When Fe3Co5 (P4/mmm) is calculated with r2SCAN, the unscreened plasma energy of free electrons is 7.31 eV, the least unscreened plasma energy over polarisations is 7.24 eV, the lowest plasmon is 8.80 eV, the plasmonic quality −ε1/ε2 at 633 nm is 0.11, the sunlight absorbed by an opaque piece is 35 % and the daylight through a 10 nm film is 26 %.
When Nb5 O9 Sr2 (P4/mmm) is calculated with r2SCAN, the unscreened plasma energy of free electrons is 3.09 eV, the least unscreened plasma energy over polarisations is 1.33 eV, the lowest plasmon is 13.32 eV, the interband onset is 0.53 eV, the sunlight absorbed by an opaque piece is 61 % and the daylight through a 10 nm film is 50 %.
We ran r2SCAN on Cu2 In1 Mg1 (Fm-3m) and found that its unscreened plasma energy of free electrons is 7.76 eV, its lowest plasmon is 12.54 eV, its sunlight absorbed by an opaque piece is 29 %, its daylight through a 10 nm film is 12 % and its mean interband ε2 from 800 to 2500 nm is 9.0.
When As1 Cu1 Hf2 (P2₁/m) is calculated with r2SCAN, the unscreened plasma energy of free electrons is 3.97 eV, the least unscreened plasma energy over polarisations is 2.61 eV, the lowest plasmon is 18.24 eV, the sunlight absorbed by an opaque piece is 51 %, the daylight through a 10 nm film is 33 % and the width of hyperbolic range is 0.00 eV.
When Hf1 Ir1 Pt1 Zn1 (F-43m) is calculated with r2SCAN, the unscreened plasma energy of free electrons is 5.78 eV, the lowest plasmon is 15.15 eV, the plasmonic quality −ε1/ε2 at 633 nm is 0.36, the sunlight absorbed by an opaque piece is 41 %, the daylight through a 10 nm film is 43 % and the mean interband ε2 from 800 to 2500 nm is 33.
We ran r2SCAN on Nb5 Pd2 (I4/mmm) and found that its unscreened plasma energy of free electrons is 5.18 eV, its least unscreened plasma energy over polarisations is 3.75 eV, its lowest plasmon is 10.74 eV, its plasmonic quality −ε1/ε2 at 633 nm is 0.01, its sunlight absorbed by an opaque piece is 35 % and its daylight through a 10 nm film is 17 %.
We ran r2SCAN on Hf1 Mg3 Pt2 (Pmc2₁) and found that its unscreened plasma energy of free electrons is 3.86 eV, its least unscreened plasma energy over polarisations is 2.84 eV, its lowest plasmon is 12.92 eV, its plasmonic quality −ε1/ε2 at 633 nm is 0.40, its sunlight absorbed by an opaque piece is 36 % and its daylight through a 10 nm film is 27 %.
When Cu2 Ti1 Zn3 (P6₃/mmc) is calculated with r2SCAN, the unscreened plasma energy of free electrons is 4.40 eV, the least unscreened plasma energy over polarisations is 4.10 eV, the lowest plasmon is 13.67 eV, the plasmonic quality −ε1/ε2 at 633 nm is 0.20, the sunlight absorbed by an opaque piece is 43 % and the daylight through a 10 nm film is 36 %.
When Rh1 Y1 Zr1 (Pmmn) is calculated with r2SCAN, the unscreened plasma energy of free electrons is 3.56 eV, the least unscreened plasma energy over polarisations is 1.68 eV, the lowest plasmon is 11.92 eV, the plasmonic quality −ε1/ε2 at 633 nm is 0.22, the sunlight absorbed by an opaque piece is 42 % and the daylight through a 10 nm film is 28 %.
We ran r2SCAN on Al1 Ir1 Rh2 (I4/mmm) and found that its unscreened plasma energy of free electrons is 3.44 eV, its lowest plasmon is 22.59 eV, its plasmonic quality −ε1/ε2 at 633 nm is 0.04, its sunlight absorbed by an opaque piece is 36 %, its daylight through a 10 nm film is 12 % and its width of hyperbolic range is 0.00 eV.
When C14 Laves phase DyRe₂ is calculated with r2SCAN, the unscreened plasma energy of free electrons is 4.02 eV, the least unscreened plasma energy over polarisations is 3.86 eV, the lowest plasmon is 17.10 eV, the plasmonic quality −ε1/ε2 at 633 nm is 0.27, the sunlight absorbed by an opaque piece is 36 % and the daylight through a 10 nm film is 18 %.
When Mg3 Ni2 Sn3 (Cmcm) is calculated with r2SCAN, the unscreened plasma energy of free electrons is 4.87 eV, the least unscreened plasma energy over polarisations is 4.10 eV, the lowest plasmon is 13.97 eV, the plasmonic quality −ε1/ε2 at 633 nm is 0.04, the sunlight absorbed by an opaque piece is 38 % and the daylight through a 10 nm film is 22 %.
When C2 Sc4 Sn1 Te1 (P-6m2) is calculated with r2SCAN, the unscreened plasma energy of free electrons is 3.79 eV, the least unscreened plasma energy over polarisations is 0.62 eV, the lowest plasmon is 16.90 eV, the interband onset is 0.41 eV, the sunlight absorbed by an opaque piece is 51 % and the daylight through a 10 nm film is 37 %.
We ran r2SCAN on YMgRh2 (Fm-3m) and found that its unscreened plasma energy of free electrons is 5.37 eV, its lowest plasmon is 11.96 eV, its interband onset is 0.41 eV, its plasmonic quality −ε1/ε2 at 633 nm is 0.28, its sunlight absorbed by an opaque piece is 38 % and its daylight through a 10 nm film is 29 %.
When Y3Zn4Al2 (C2/m) is calculated with r2SCAN, the unscreened plasma energy of free electrons is 3.97 eV, the least unscreened plasma energy over polarisations is 3.73 eV, the lowest plasmon is 13.95 eV, the plasmonic quality −ε1/ε2 at 633 nm is 0.47, the sunlight absorbed by an opaque piece is 43 % and the daylight through a 10 nm film is 44 %.
When Ag2 In1 Mg1 (P6₃/mmc) is calculated with r2SCAN, the unscreened plasma energy of free electrons is 6.72 eV, the least unscreened plasma energy over polarisations is 6.60 eV, the lowest plasmon is 9.53 eV, the sunlight absorbed by an opaque piece is 33 %, the daylight through a 10 nm film is 14 % and the width of hyperbolic range is 0.00 eV.
When Ca2Ni3AgAs4 (P-4m2) is calculated with r2SCAN, the unscreened plasma energy of free electrons is 3.82 eV, the least unscreened plasma energy over polarisations is 2.93 eV, the lowest plasmon is 16.10 eV, the plasmonic quality −ε1/ε2 at 633 nm is 0.65, the sunlight absorbed by an opaque piece is 43 % and the daylight through a 10 nm film is 54 %.
We ran r²SCAN+rVV10 on Al1 Ba2 Bi2 (Ibam) and found that its unscreened plasma energy of free electrons is 2.18 eV, its least unscreened plasma energy over polarisations is 1.81 eV, its lowest plasmon is 9.73 eV, its sunlight absorbed by an opaque piece is 63 %, its daylight through a 10 nm film is 38 % and its width of hyperbolic range is 0.00 eV.
When NiPd2 (I4/mmm) is calculated with r2SCAN, the unscreened plasma energy of free electrons is 6.73 eV, the least unscreened plasma energy over polarisations is 6.18 eV, the lowest plasmon is 7.89 eV, the plasmonic quality −ε1/ε2 at 633 nm is 0.81, the sunlight absorbed by an opaque piece is 27 % and the daylight through a 10 nm film is 23 %.
We ran r2SCAN on HfAg2 (I4/mmm) and found that its unscreened plasma energy of free electrons is 3.61 eV, its least unscreened plasma energy over polarisations is 3.21 eV, its lowest plasmon is 11.21 eV, its sunlight absorbed by an opaque piece is 48 %, its daylight through a 10 nm film is 22 % and its width of hyperbolic range is 0.00 eV.
We ran r2SCAN on Ga3 In1 Ir4 La2 (P-4m2) and found that its unscreened plasma energy of free electrons is 3.73 eV, its least unscreened plasma energy over polarisations is 3.21 eV, its lowest plasmon is 13.31 eV, its sunlight absorbed by an opaque piece is 43 %, its daylight through a 10 nm film is 20 % and its width of hyperbolic range is 0.00 eV.
We ran r2SCAN on Al2 Ga1 Ir2 Ni1 Ti3 (Amm2) and found that its unscreened plasma energy of free electrons is 1.39 eV, its least unscreened plasma energy over polarisations is 0.84 eV, its lowest plasmon is 16.57 eV, its sunlight absorbed by an opaque piece is 43 %, its daylight through a 10 nm film is 18 % and its width of hyperbolic range is 0.00 eV.
When La1 Pd1 Pt1 Zn2 (Imm2) is calculated with r2SCAN, the unscreened plasma energy of free electrons is 4.29 eV, the least unscreened plasma energy over polarisations is 3.75 eV, the lowest plasmon is 11.90 eV, the plasmonic quality −ε1/ε2 at 633 nm is 0.32, the sunlight absorbed by an opaque piece is 37 % and the daylight through a 10 nm film is 33 %.
When In1 N3 Y4 (P6₃/mmc) is calculated with r2SCAN, the unscreened plasma energy of free electrons is 3.63 eV, the least unscreened plasma energy over polarisations is 0.87 eV, the lowest plasmon is 12.91 eV, the sunlight absorbed by an opaque piece is 54 %, the daylight through a 10 nm film is 56 % and the width of hyperbolic range is 0.54 eV.
When Ga1 Ni1 Sc2 (Fm-3m) is calculated with r2SCAN, the unscreened plasma energy of free electrons is 3.11 eV, the lowest plasmon is 13.86 eV, the sunlight absorbed by an opaque piece is 48 %, the daylight through a 10 nm film is 32 % and the mean interband ε2 from 800 to 2500 nm is 32.
We ran r2SCAN on LiAcPt2In (I-4m2) and found that its unscreened plasma energy of free electrons is 4.36 eV, its least unscreened plasma energy over polarisations is 4.16 eV, its lowest plasmon is 10.79 eV, its plasmonic quality −ε1/ε2 at 633 nm is 0.44, its sunlight absorbed by an opaque piece is 39 % and its daylight through a 10 nm film is 43 %.
We ran r²SCAN+rVV10 on Bi1 P1 Sn1 (C2/m) and found that its unscreened plasma energy of free electrons is 6.18 eV, its least unscreened plasma energy over polarisations is 4.55 eV, its lowest plasmon is 15.13 eV, its plasmonic quality −ε1/ε2 at 633 nm is 0.64, its sunlight absorbed by an opaque piece is 29 % and its daylight through a 10 nm film is 19 %.
We ran r2SCAN on Ir2 Nb3 Ta3 (Pmm2) and found that its unscreened plasma energy of free electrons is 3.98 eV, its sunlight absorbed by an opaque piece is 35 %, its daylight through a 10 nm film is 11 % and its mean interband ε2 from 800 to 2500 nm is 57.
We ran r2SCAN on Ge1 La2 Pt1 (P2₁/m) and found that its unscreened plasma energy of free electrons is 2.20 eV, its least unscreened plasma energy over polarisations is 1.42 eV, its lowest plasmon is 12.94 eV, its sunlight absorbed by an opaque piece is 49 %, its daylight through a 10 nm film is 30 % and its width of hyperbolic range is 0.00 eV.
When Hf2 Mg1 (I4/mmm) is calculated with r2SCAN, the unscreened plasma energy of free electrons is 3.00 eV, the least unscreened plasma energy over polarisations is 2.51 eV, the lowest plasmon is 15.54 eV, the sunlight absorbed by an opaque piece is 42 %, the daylight through a 10 nm film is 19 % and the width of hyperbolic range is 0.00 eV.
We ran r2SCAN on Co3 Hf4 Ru1 (I4/mmm) and found that its unscreened plasma energy of free electrons is 3.94 eV, its least unscreened plasma energy over polarisations is 3.71 eV, its lowest plasmon is 16.30 eV, its sunlight absorbed by an opaque piece is 50 %, its daylight through a 10 nm film is 25 % and its width of hyperbolic range is 0.00 eV.
When WMo2Cr (F-43m) is calculated with r2SCAN, the unscreened plasma energy of free electrons is 5.53 eV, the lowest plasmon is 11.09 eV, the sunlight absorbed by an opaque piece is 35 %, the daylight through a 10 nm film is 13 % and the mean interband ε2 from 800 to 2500 nm is 56.